Calculated properties

hexagonal Mg2Zn3Sn (space group P63/mmc) by r2SCAN -> average partial charge on magnesium by Bader partitioning 1.54 e, average partial charge on zinc by Bader partitioning -0.51 e, average partial charge on tin by Bader partitioning -1.56 e
triclinic Li2Ga3VO8 (space group P1) by r2SCAN -> average partial charge on lithium by Bader partitioning 0.90 e, average partial charge on gallium by Bader partitioning 1.93 e, average partial charge on vanadium by Bader partitioning 2.29 e, average partial charge on oxygen by Bader partitioning -1.24 e